CaCoGe<sub>2</sub>Ni(100) surface (space group I-4m2), 4.0 Å thin film by r²SCAN → density of states N(E) averaged over approximately E<sub>F</sub> ± 0.2 eV 0.620 states/eV per atom, spin polarization near the Fermi level -18.72 %, maximum site-projected spin moment 1.789 μB
BInP<sub>2</sub>(11-20) surface (space group P3m1), 5.4 Å thin film by PBEsol+D3 → E<sub>vac</sub> − E<sub>VBM</sub> 4.81 eV
Ti3Sn (space group I4/mmm), Mg substituting for Ti (site 1 of 2), 1 in 27 by r²SCAN → substitution energy E<sub>sub</sub> 0.20 eV
beta-BaO<sub>14</sub>P<sub>4</sub>V<sub>2</sub>, chlorine incorporated on the oxygen sublattice (site 5 of 7), 1-in-28 replacement by TM (remark: doubtful: it includes the strain energy of another functional's geometry) → substitution energy E<sub>sub</sub> 3.73 eV